Computed values

According to r2SCAN on r2SCAN+rVV10 geometries, a substrate-free Hf0.5Zr0.5O2 film 6 cation layers thick, cut parallel to the (101) plane of the tetragonal P42/nmc crystal (indexed on a 3.6 × 3.6 × 5.2 Å cell, Hf and Zr in alternate planes, with 2 H2O taken up on each face, doped with 2 Gd for Hf and 1 O vacancy per 45 Å² cell, dopants in the second cation layer at the face with the higher vacuum level before doping) (remark: not checked against measurements; includes a lasting rearrangement of the host; includes a move of the O vacancy to the surface) has an E_sol vs. Gd2O3 (bixbyite, consumed) and HfO2 (monoclinic, released) of -0.452 eV per Gd.
At the r2SCAN on r2SCAN+rVV10 geometries level, I41/amd TiO2 (anatase) as a freestanding (101) slab 6 cation layers thick (bare 2×1 supercell of 39 Å² with 2 Gd substituting for Ti and 1 O vacancy, dopants in cation layer 2 from the surface) (remark: not checked against measurements) shows a solution energy (taking up bixbyite Gd2O3 and giving off rutile TiO2) of 0.736 eV per Gd and a doping-induced change in the vacuum level difference (dopant-side surface minus opposite surface) of -0.49 eV.